DFT results

At the rev-vdW-DF2 with HSE06 band edges level, Mg incorporated on the Hf sublattice in HfSiO4 (hafnium silicate) (space group I4_1/amd, tetragonal) (with the pure elements as reservoirs) (remark: not checked against measurements) shows a formation energy with Fermi level in mid gap of 3.84 eV and a most stable charge with Fermi level in mid gap of -2 e.